When tetragonal ordered Ge₀.₂₅Sn₀.₇₅O₂ (P4̄m2, #115) is calculated with DFT-PBE, the Debye temperature Θ_D from the average sound velocity is 418.1 K.

We ran optB88-vdW on Na4Br3Cl (Pm-3m) and found that its conduction-band effective mass is 0.34 mₑ.